[r2SCAN+D3(BJ)] gamma-Si3N4: calculated smallest direct gap = 4.093 eV [experiment: band gap 4.8 eV (c (cubic))]
[PBEsol+U] MgZn5S3Se3 [P3m1]: mean electron mass = 0.16 electron masses
[DFT-PBEsol] YRhH6 [R-3m]: hole mass (harmonic mean over directions) = 0.223 m_e, shear modulus (Hill average) = 50.70 GPa, Young's modulus (Hill average) = 126.5 GPa, elastic constant C11 = 171.8 GPa, elastic constant C12 = 46.75 GPa
[B3LYP] delafossite YCuO2 [R-3m], biaxially strained by +2.4% in the (0001) plane, cell otherwise fixed: calculated band gap = 4.43 eV [experiment: unstrained YCuO2 (phase not stated): optical gap 3.5 eV]